Simulation summary

crystal, space group, case, theory, result
MgIn2SiO4, Cm, -, r2SCAN, formation energy -2.13 eV/atom
monoclinic Ge2N8SiTiZn4, No. 3, "gap: HSE06, wavelength: 589, thickness: 500", r2SCAN with independent particles and HSE06's gap, spread of the onset of absorption between polarisations 0.06 eV; absorption coefficient at 589 nm 0.00 per μm; limiting solar efficiency of a film 500 nm thick 0.0 %; electronic permittivity by independent particles 5.37; Abbe number 23.3
Ni9Al4Si12, F-43m, -, r2SCAN, magnetic moment 0.00 μB/atom
triclinic AlB6GdNO17Sr5Y, No. 1, -, HSE06, calculated least direct gap 5.24 eV
tetragonal N5Sc4Zr, No. 139, -, r2SCAN, formation energy -2.16 eV/atom
triclinic InNa3O3, No. 2, -, HSE06, volume 15.9 Å³/atom
hexagonal As3Ca3Mg2 (10-12), No. 193, -, r2SCAN+rVV10, surface energy 0.66 J/m2
orthorhombic Br4RuSc3, No. 62, -, r2SCAN+rVV10, magnetic moment 0.00 μB/atom